| Crystal | Symmetry | Case | Theory | Remark | net magnetization [μB per atom] |
|---|---|---|---|---|---|
| NiPt5Fe4 | P4/mmm | pressurized to 6 GPa | optPBE-vdW | - | 1.4 |
| MnNi5Ga6 | Immm | +2% biaxial strain in the (001) plane, other dimensions held | DFT (PBEsol) | not the ground state | 0.2 |
| HgNiPt4 | P4/mmm | - | DFT (LDA) | - | 0.2 |
| CuCoW2Nb4 | R-3m | - | DFT (PBEsol) | - | 0.1 |
| Al4CoIr2 | P4/mmm | - | PBEsol+SOC | - | 0.1 |
| Re4EuGe2 | Pnnm | - | PBE+U | - | 1.0 |
| Pd2PtCo | I-4m2 | in the unit cell of CoPtNi2 | HSE12 | - | 0.8 |
| Ag6Ti2HfMg3 | Cmmm | +1% [100] uniaxial strain | DFT (r2SCAN) | - | 0.3 |
| MnLaSiN | P4/nmm | -3.6% [001] uniaxial strain | rVV10+SOC | - | 0.3 |
| Fe9Ge | C2/m | +0.8% uniaxial strain along [001] | DFT (r2SCAN) | - | 2.2 |
| GaNiPtMn | F-43m | - | DFT (LDA) | - | 1.0 |
| FeTiSi2 | Fm-3m | - | PBEsol+SOC | - | 0.5 |
| ZrV2MgO6 | R3 | AFM, alternating (0001) planes | DFT (PBEsol) | - | 0.0 |
| Pt2ZrVS8 | P3m1 | pressurized to 1.5 GPa | r2SCAN+D3(BJ) | - | 0.1 |
| MnRe2O8 | P-3m1 | - | rVV10 | not the ground state | 0.5 |
| SnMoO4 | I41md | - | DFT (PBEsol) | - | 0.3 |